Calculated properties

Crystal & Symmetry & Case & Theory & Remark & Result \\
\hline
amorphous InGaZnO$_{4}$ with a low mass density of 5.53 g cm⁻³ & - & Ga atom (bonded to 4 O; 3.90 Å from the defect) at an O vacancy (charge +2; the missing O was bonded to 2 Ga and 2 Zn; nearest metals Zn at 2.1 Å, Ga at 2.3 Å, Ga at 2.4 Å, Zn at 2.4 Å and Ga at 2.9 Å) & LAK on r2SCAN geometries & such values missed their lab check; a learned potential made the glass & gallium-71 quadrupolar coupling C_Q -7.8 MHz \\
Pt(CH$_{2}$)(CH$_{3}$)* → Pt(CH$_{3}$)* + CH$_{2}$* over the Si-terminated (011) facet of PtSi (b < a < c) & - & - & r2SCAN+rVV10//rev-vdW-DF2 & this method puts whole depositions too far uphill & reaction energy E$_{rxn}$, non-interacting separate adsorbates 0.00 eV \\
CaF2 & Fm-3m & fluorite-type structure, in tension along [111], other stresses relaxed & r2SCAN meta-GGA & - & lateral strain normal to both the tensile axis and [1$\bar{1}$0] at 1% elongation -0.3 %; lateral strain normal to both the tensile axis and [1$\bar{1}$0] at 2.5% elongation -0.8 %; lateral strain normal to both the tensile axis and [1$\bar{1}$0] at 5% elongation -1.5 %; lateral strain normal to both the tensile axis and [1$\bar{1}$0] at 7.5% elongation -2.2 %; lateral strain normal to both the tensile axis and [1$\bar{1}$0] at 10% elongation -2.8 % \\
a-In–Ga–Zn–O with cation ratio In:Ga:Zn = 5:1:6 & - & O atom (bonded to 3 In and 1 Zn; 3.88 Å from the defect) at interstitial H (charge -1; as H on metal; nearest metals In at 1.9 Å, Zn at 1.9 Å, Zn at 2.4 Å, In at 2.5 Å and Ga at 3.2 Å) & LAK on r2SCAN geometries & such values missed their lab check; a learned potential made the glass; usually not the lowest form at this charge & ¹⁷O quadrupole coupling C_Q (eQV_zz/h) -1.69 MHz \\
silica & P3$_{1}$21 & low-quartz structure, stretched by the same strain along both in-plane axes of (11$\bar{2}$0), thickness free to change & HSE06 on r2SCAN geometries & not checked against measurements; in r2SCAN an instability sets in before the peak & estimated ideal biaxial strength σ$_{max}$ at ε$_{peak}$(r2SCAN) 44.1 GPa \\
dissociation of HfHCl$_{2}$ into HfHCl and Cl in the gas phase & - & - & PBE0-D3(BJ)//ωB97X-D3(BJ) & not checked against measurements & bond dissociation energy at 0 K 5.40 eV \\
bare Co(0001) slab & - & MoO2Cl2 adsorbed on a full inhibitor layer of 3-hexyne (bound by hexyne → C6H9* + ½ H2; 3.4 per nm²), 1.47 nm² periodic slab, gas held at 10 Pa & transition-state theory on rev-vdW-DF2//r2SCAN+rVV10 & not checked against measurements; with estimated vibrations & log10 of the equilibrium site occupancy (fraction of sites) by the intact molecule at 400 °C, neglecting reactions -11.2 \\
β-Si$_{3}$N$_{4}$(0001) surface terminated with 6.0 OH nm⁻² and 6.0 NH nm⁻² & - & MoF6 adsorbed, A = 1.50 nm² per cell & HSE06-D3(BJ)//r2SCAN+rVV10 & not checked against measurements; includes a surface proton's move; the slab has a lower form & adsorption energy of the intact molecule, negative when bound -0.59 eV \\
bare amorphous HfO$_{2}$ substrate & - & RuO4 adsorbed, A = 1.19 nm² per cell & optB88-vdW//r2SCAN+rVV10 & not checked against measurements; one patch of a glass that a learned potential made & adsorption energy of the intact molecule, negative when bound -1.33 eV \\
clean (001)-oriented C54 TiSi$_{2}$ surface & - & C atom (bonded to 3 H and C) of intact adsorbed Pt(MeCp)Me3, coverage = 0.64/nm2 & RPBE ΔSCF on r2SCAN+rVV10 geometries & not checked against measurements; the thin slab distorts; the surface is metastable, as it has a lower form; partly dissociated, with a bond stretched by over 18%; at best metastable, as a reacted form is lower & core-level C 1s binding-energy shift (relative to C bonded to 3 H and C in gaseous Pt(MeCp)Me3, after adding the adsorbate-free surface's work function) -1.93 eV \\
gaseous IrI(CO)3⁻ & - & doublet, anion of: tricarbonyliodoiridium & ωB97X-D3(BJ) & - & iridium–iodine distance 2.704 Å; shortest Ir–C bond length (central atom to ligand) 1.856 Å; largest Ir–C separation between centre and ligand 1.910 Å; smallest angle subtended at iridium by two bonded carbon atoms 96 degrees; maximum C-Ir-C angle 151 degrees; minimum C-Ir-I angle 91 degrees \\
the reaction CHCHCHCHC* → CCHCHCHC* + H* on Al-terminated θ-CuAl2(001) & - & - & optB88-vdW//rev-vdW-DF2 & the same calculation in rev-vdW-DF2 missed its lab check & forward barrier E$_{a}$,fwd, referenced to the adsorbed reactant 0.88 eV \\